We ran r2SCAN+rVV10 with HSE06 band edges on Pmc21 AlInN2(010) [wurtzite (10-10)] on Cmcm Ta3N5(110) and found that its VBO (film − the substrate) is -0.789 eV and its CBO (film − the substrate) is -0.509 eV.

We ran r2SCAN+rVV10 with HSE06 band edges on P-4m2 InGaP2 (112) [zincblende (110)]/F-43m DyNiSb (110) (remark: 4f levels left out) and found that its VBO (film − the substrate) is -0.507 eV and its CBO (film − the substrate) is 0.841 eV.

We ran r2SCAN+rVV10 with HSE06 band edges on Pna21 ZnCl2(010) on P42/mnm MgF2(110) and found that its VBO (film − the substrate) is 2.71 eV and its CBO (film − the substrate) is -1.35 eV.

We ran r2SCAN+rVV10 with HSE06 band edges on Fm-3m Mg2Ge(110) on Pa-3 MgSe2(110), fit 2 and found that its VBO (film − the substrate) is 1.50 eV and its CBO (film − the substrate) is -0.748 eV.

We ran r2SCAN+rVV10 with HSE06 band edges on P63mc AlN(10-10) on P21/c Ba2Bi2O5(100) and found that its VBO (film − the substrate) is -0.0473 eV and its CBO (film − the substrate) is 2.87 eV.

We ran r2SCAN+rVV10 with HSE06 band edges on Fd-3m C (111)/P63mc ZnS (0001)B [4H polytype], fit 2 and found that its VBO (film − the substrate) is 0.171 eV and its CBO (film − the substrate) is 2.03 eV.

We ran r2SCAN+rVV10 with HSE06 band edges on I4/mmm BaO2 (001)/Pm-3m LaAlO3 (100) and found that its VBO (film − the substrate) is 0.377 eV and its CBO (film − the substrate) is -0.634 eV.

We ran r2SCAN+rVV10 with HSE06 band edges on F-43m ZnTe(111)B on P-3m1 SrZn2As2(0001) and found that its VBO (film − the substrate) is -1.21 eV and its CBO (film − the substrate) is -0.259 eV.

We ran r2SCAN+rVV10 with HSE06 band edges on I41/amd LuPO4(100) on P63/mmc WSe2(0001) and found that its VBO (film − the substrate) is -3.77 eV and its CBO (film − the substrate) is 3.10 eV.

We ran r2SCAN+rVV10 with HSE06 band edges on Fm-3m CaTe(100) on P-3m1 CaMg2N2(0001) and found that its VBO (film − the substrate) is 0.0972 eV and its CBO (film − the substrate) is -1.18 eV.

When C2/m Sc2Si2O7(010) on P63/mmc MoTe2(0001) is calculated with r2SCAN+rVV10 with HSE06 band edges, the VBO (film − the substrate) is -2.12 eV and the CBO (film − the substrate) is 3.06 eV.

When P-4m2 Si3Ge(110) [diamond structure (100)] on P63/mmc WSe2(0001) is calculated with r2SCAN+rVV10 with HSE06 band edges, the VBO (film − the substrate) is 0.592 eV and the CBO (film − the substrate) is 0.00128 eV.